WSSe in P-6m2, No. 187, P-6m2 order with 5% unlike pairs by r²SCAN+rVV10 (remark: doubtful: it includes the strain energy of another functional's geometry) => E_rel (reference: P-6m2 ordering, 30% unlike pairs) -1.005 meV per atom